Ba2ErNbO6 (I4/m)
functional: PBE
remark: 4f moments left out
net magnetic moment: 0.00 μB per atom

OTe2Ti2 (I4/mmm)
functional: r2SCAN
density: 5.19 g/cm³
energy above competing phases: -40 meV/atom
cohesive energy: 5.02 eV/atom

AsCaHTc (P4/nmm)
functional: r2SCAN
remark: the magnetic order is undecided
largest atomic moment: 0.63 μB
magnetisation: 0.12 T
size of the spin polarisation at Fermi level: 15 %
lead of parallel spins over the best other order: 0.3 meV per magnetic atom

cubic KTO
functional: r²SCANh
computed band gap: 3.43 eV
experiment: band gap = 3.6 eV (n-type)

Cs2GdI6Rb (P31c)
functional: PBE
net magnetic moment: 0.70 μB per atom

Cs4Pb4Pd (I-4)
functional: r2SCAN
volume: 52.4 Å³ per atom

C2EuO6Sr (Pm)
functional: r²SCAN+rVV10
remark: the magnetic order is undecided
largest atomic moment: 6.75 μB
magnetisation: 0.63 T
lead of parallel spins over the best other order: 0.0 meV per magnetic atom

costibite cobalt antimony sulfide
functional: r²SCAN+rVV10
formation energy: -0.39 eV per atom